compound, symmetry, theory, calculated band gap [eV]
KNi2CoO6, C2/c, r2SCAN+U, 1.88
Y2W3O12, Pba2, DD-r2SCANH with spin-orbit coupling, 7.44
RaTe3, P-42_1m, HSE06 hybrid DFT, 1.59
Sr2NiTiO5, P4/mmm, HSE06 hybrid DFT, 3.39